Simulation summary

formula & symmetry & system & theory & remark & ²⁷Al Fermi contact coupling A_iso [MHz] & ²⁷Al anisotropic hyperfine constant b (A∥ = a + 2b) [MHz] \\
\hline
aluminum nitride AlN & - & point defect N_Al, charge -3, spin 1/2, about C1 symmetry, nucleus: Al with 4 N at 1.79 to 1.89 Å, 1.79 Å from the atom with the most spin & r²SCAN on HSE06 geometries & the isotropic part lacks core polarization & 51.2 & 7.03 \\
alpha-Al2O3 & No. 167 & point defect C_O, charge +1, spin 1/2, about C1 symmetry, nucleus: Al with 5 O at 1.85 to 2.00 Å and 1 C at 2.06 Å, 2.06 Å from the atom with the most spin & DD-PBE0 on HSE06 geometries & this charge is never the stable one; the isotropic part lacks core polarization & 48.2 & 7.63 \\